DFT results

crystal, symmetry, method, result
MgAg5Ga2, I4/mmm, r2SCAN, quadrupole coupling size (Ga) 11.4 MHz; highest NQR line (Ga) 5.87 MHz
Mn2SnO4, "Imma, orthorhombic", r2SCAN+U shifted to the HSE06 gap, computed onset above band gap 1.33 eV; onset of direct absorption at 10 per μm 5.01 eV; direct absorption at 589 nm 0.14 per μm; efficiency of an ideal solar cell 0.5 μm thick by direct absorption 6.2 %
Bi2In2Te5, "P-3m1, trigonal", r2SCAN+rVV10, resistivity times mean free path along worst axis 35.2 ×10⁻¹⁶ Ω m²
Cu3(TeO3)Cl3, "P-1, triclinic", r2SCAN, elastic constant (C24) 0.7 GPa; elastic constant (C25) 1.5 GPa; elastic constant (C26) 17.7 GPa; elastic constant (C34) 6.9 GPa; elastic constant (C35) 0.1 GPa; elastic constant (C36) 4.8 GPa
Ba2Au4Ga3Sb, "P-4m2, tetragonal", r2SCAN, volume 23.9 Å³/atom
Ca2CeMoO6, P21/c, HSE06, sizes of the largest moments within atomic spheres (Mo) 1.07 μB; sizes of the largest moments within atomic spheres (Ce) 0.10 μB
Sr2CaAg3Sn4, "P-4m2, tetragonal", r2SCAN, interband ε2 (0.5 eV) 30; interband ε2 (0.75 eV) 25; interband ε2 (1 eV) 24; interband ε2 (1.25 eV) 14; interband ε2 (1.5 eV) 14; interband ε2 (2 eV) 16
BaIr, "P63/mmc, hexagonal", r2SCAN+rVV10, "electrons per atom (filled shells, Ba 5p) 6.0; band centre from the Fermi level (filled shells, Ba 5p) -13.77 eV; electrons per atom (filled shells, Ir 5d) 8.2; band centre from the Fermi level (filled shells, Ir 5d) -2.72 eV"